Calculated properties

Formula & Symmetry & Method & Remark & Largest imaginary phonon frequency [cm-1] & Highest phonon frequency ω$_{max}$ [cm-1] & Highest LO phonon frequency at Γ [cm-1] \\
\hline
tetragonal ZrSnO$_4$ & I4$_1$/a, no. 88 & r2SCAN & has imaginary modes & -70 & 752 & 743 \\